First-principles data

crystal & space group & system & method & result \\
\hline
TiV2W & P4/mmm & - & DFT-r2SCAN & magnetic polarization J 0.49 T; spin polarization P at the Fermi energy -24 % \\
cesium lithium neptunium oxide (Cs$_4$LiNp$_3$O$_{12}$) & No. 139 & 237Np Mössbauer parameters & DFT-r2SCAN & mean isomer shift δ with respect to NpAl$_2$ -62 mm/s \\
C10H12S4 & P-1 & - & r²SCAN+rVV10 & bulk modulus B$_0$ 13 GPa \\
SrV2(P2O7)2 & P-1 & - & r²SCAN+U & effective density of states in the valence band at room temperature 6.1e+20 cm⁻³; energy offset ΔE to the next same-spin valence band 0.08 eV; energy spacing ΔE between the α- and β-spin valence-band tops 1.96 eV \\
intermetallic ScMgCu$_4$ & No. 216 & - & DFT-r2SCAN & scandium electric field gradient (V$_{zz}$) 0.00 ×10²¹ V/m²; magnesium electric field gradient (V$_{zz}$) 0.00 ×10²¹ V/m²; copper electric field gradient (V$_{zz}$) -4.87 ×10²¹ V/m²; Cu quadrupolar asymmetry parameter η$_Q$ 0.00; absolute value of the nuclear quadrupole coupling constant of copper 25.9 MHz; highest pure quadrupole resonance frequency of copper 13.0 MHz \\
intermetallic CaAgGa$_2$Al$_2$ & No. 164 & - & DFT-r2SCAN & Al 3p electron count per atom (filled states) 2.3; mean energy of the filled aluminum 3p states measured from the Fermi level -3.67 eV \\
magnesium manganese oxide (MgMn$_4$O$_8$) & No. 44 & - & r²SCAN+U & atomic volume 11 A^3/atom \\
intermetallic RhAu$_2$Zn$_8$ & No. 12 & - & DFT-r2SCAN & stiffness coefficient c$_{44}$ 17.4 GPa; stiffness coefficient c$_{55}$ 40.3 GPa; stiffness coefficient c$_{66}$ 30.2 GPa; stiffness coefficient c$_{15}$ -2.0 GPa; stiffness coefficient c$_{25}$ -0.1 GPa; stiffness coefficient c$_{35}$ 10.8 GPa \\
intermetallic TiPd$_2$Bi & No. 123 & - & DFT-r2SCAN & PDOS(E$_F$) of titanium 3d orbitals per eV per atom of Ti 1.22; PDOS(E$_F$) of palladium 4d orbitals per eV per atom of Pd 0.21; PDOS(E$_F$) of bismuth 6s orbitals per eV per atom of Bi 0.045; PDOS(E$_F$) of bismuth 6p orbitals per eV per atom of Bi 0.27 \\
cesium tin arsenide (Cs$_2$SnAs$_2$) & No. 72 & - & r²SCAN+rVV10 & Cs 5p electron count per atom (filled states) 6.0; DOS-weighted average of E − E$_{VBM}$ over occupied Cs 5p states -9.31 eV; Sn 5s electron count per atom (filled states) 1.3; DOS-weighted average of E − E$_{VBM}$ over occupied Sn 5s states -7.59 eV; Sn 5p electron count per atom (filled states) 2.3; As 4s electron count per atom (filled states) 1.7 \\
nickel aluminum tin arsenide (Ni$_7$AlSn$_2$As$_2$) & No. 139 & - & DFT-r2SCAN & density of states at the Fermi level 0.39 per eV per atom \\
Cs2Ag2ThS4 & C2/m & - & r²SCAN+rVV10 & hole effective mass along the b axis 0.48 m₀; a-axis hole mass m$_h$,a 2.9 m₀ \\
intermetallic RhCu$_5$Au$_4$ & No. 123 & - & DFT-r2SCAN & formation energy per atom 0.0 eV/atom \\
MgHgSeS & No. 160 & - & r²SCAN+rVV10 & in-plane (ab) electron effective mass 0.098 m₀; effective electron mass in the c direction 0.16 m₀ \\
NdGeSi & No. 74 & - & DFT-r2SCAN & optical absorption per unit volume of a small spherical particle in water between 400 and 700 nm 16 μm²/μm³; optical absorption per unit volume of a small spherical particle in water between 700 and 1350 nm 4.2 μm²/μm³ \\
Y$_4$GeSiS$_2$ & No. 119 & - & DFT-r2SCAN & mean net atomic charge of Y from Bader analysis 1.77 e; mean net atomic charge of Ge from Bader analysis -1.98 e; mean net atomic charge of Si from Bader analysis -2.01 e; mean net atomic charge of S from Bader analysis -1.54 e \\
intermetallic Y$_5$RhPd$_4$ & No. 123 & - & DFT-r2SCAN & optical absorption per unit volume of a small spherical particle in water between 400 and 700 nm 31 μm²/μm³; optical absorption per unit volume of a small spherical particle in water between 700 and 1350 nm 7.4 μm²/μm³ \\
K$_2$SnI$_2$Cl$_2$ & No. 12 & - & r²SCAN+rVV10 & formation energy per atom -1.5 eV/atom \\
lanthanum molybdenum oxide (La$_3$Mo$_{14}$O$_{30}$) & No. 1 & - & r²SCAN+U & formation energy per atom -2.3 eV/atom \\
TlMnBr$_2$Cl & No. 123 & - & r²SCAN+U+rVV10 & bromine electric field gradient (V$_{zz}$) 16.7 ×10²¹ V/m²; Br quadrupolar asymmetry parameter η$_Q$ 0.15; absolute value of the nuclear quadrupole coupling constant of bromine 124 MHz; highest pure quadrupole resonance frequency of bromine 62.4 MHz; chlorine electric field gradient (V$_{zz}$) 10.4 ×10²¹ V/m²; Cl quadrupolar asymmetry parameter η$_Q$ 0.00 \\
ordered Mg$_{0.5}$Zn$_{0.5}$Au & No. 123 & - & DFT-r2SCAN & formation energy per atom -0.4 eV/atom \\
C14H13CoNO7 & P-1 & - & r²SCAN+rVV10 & magnetic polarization J 0.11 T \\
cesium lead niobium sulfide (CsPbNbS$_4$) & No. 11 & - & r²SCAN+rVV10 & formation energy per atom -1.1 eV/atom \\
LiTl2NbS4 & Fddd & - & r²SCAN+rVV10 & c-axis hole mass m$_h$,c 0.65 m₀; hole effective mass along the b axis 0.82 m₀; a-axis hole mass m$_h$,a 1.2 m₀ \\
Ba2Sb2O5 & Pnma & - & DFT-r2SCAN & c-axis hole mass m$_h$,c 0.66 m₀; hole effective mass along the b axis 4.0 m₀; a-axis hole mass m$_h$,a 34 m₀ \\
magnesium ruthenium silicide (MgRuSi$_4$) & No. 140 & - & DFT-r2SCAN & mean net atomic charge of Mg from Bader analysis 1.62 e; mean net atomic charge of Ru from Bader analysis -1.31 e; mean net atomic charge of Si from Bader analysis -0.08 e \\
cesium thallium vanadium fluoride (CsTl$_2$V$_3$F$_{12}$) & No. 166 & - & DFT-HSE06 & calculated E$_g$ 3.2 eV \\
calcium gallium telluride (CaGa$_2$Te$_4$) & No. 97 & - & r²SCAN+rVV10 & pressure derivative of the band gap -90.5 meV/GPa; calculated volume deformation potential of the band gap a$_V$ 2.80 eV; calculated hydrostatic deformation potential of the lowest direct gap (dE/d ln V) 1.27 eV; hydrostatic bulk modulus 30.9 GPa \\
intermetallic Ba$_3$Ni$_7$Al$_2$ & No. 166 & - & DFT-r2SCAN & average atomic basin volume of barium from Bader analysis 24.6 Å3; average atomic basin volume of nickel from Bader analysis 19.0 Å3; average atomic basin volume of aluminum from Bader analysis 9.2 Å3 \\
lithium magnesium vanadium fluoride (LiMgVF$_6$) & No. 102 & - & r²SCAN+U & mean net atomic charge of Li from Bader analysis 0.92 e; mean net atomic charge of Mg from Bader analysis 1.80 e; mean net atomic charge of V from Bader analysis 2.14 e; mean net atomic charge of F from Bader analysis -0.81 e \\
YRh2Sn & P63/mmc & - & DFT-r2SCAN & Sn 5p electron count per atom (filled states) 2.6; mean energy of the filled tin 5p states measured from the Fermi level -3.42 eV \\
intermetallic PtCu$_{15}$Au$_4$ & No. 123 & - & DFT-r2SCAN & PDOS(E$_F$) of platinum 5d orbitals per eV per atom of Pt 0.20; PDOS(E$_F$) of copper 3d orbitals per eV per atom of Cu 0.077; PDOS(E$_F$) of gold 5d orbitals per eV per atom of Au 0.060 \\